## CH₃CH₂OH* → CH₂CH₂OH* + H* on Rh(111) with 2.5 Me-amd per nm², 1.57 nm² cell, Me-amd: N,N'-dimethylacetamidinate
harmonic transition-state theory on rev-vdW-DF2 results
remark: this method missed its lab check on clean surfaces' barriers
base-10 logarithm of the forward reaction rate constant in s⁻¹ at 200 °C: 4.5
base-10 logarithm of the forward reaction rate constant in s⁻¹ at 300 °C: 5.8
base-10 logarithm of the forward reaction rate constant in s⁻¹ at 400 °C: 6.8
log10 k_b (s⁻¹ per site, unit coverages) at 300 °C: 8.1

## zinc-blende ZnSe, Ge incorporated on the Zn sublattice, μ_tot(q = +2) = 0 μB, μ_tot(q = +1) = 1 μB
HISS results
remark: from an extrapolated curve; such barriers missed their lab check, and real ones can be far lower
classical activation energy for electron capture at charge +2, from the CC diagram: 0.30 eV